{"formula": "Cu2MnSnTeSe3", "sg": "Cm", "xc": "r2SCAN+rVV10", "total magnetic moment per atom [μB/atom]": 0.00}
{"formula": "TmP", "sg": "Fm-3m", "xc": "r²SCAN", "remark": "metallic, and in good metals electrons carry most of the heat", "B/G ratio": 1.36, "compressional wave velocity [km/s]": 4.98, "shear-wave speed cs [km/s]": 3.04, "Debye velocity [km/s]": 3.36, "Debye temperature TD [K]": 358, "minimal lattice thermal conductivity (k_min) [W m-1 K-1]": 0.79}
{"formula": "C6H7Cl2N", "sg": "P-1", "xc": "r2SCAN+rVV10", "E_form [eV atom⁻¹]": -0.20}
{"formula": "ScFe4Sn", "sg": "F-43m", "xc": "r²SCAN", "DOS at the Fermi level [per eV per atom]": 1.24}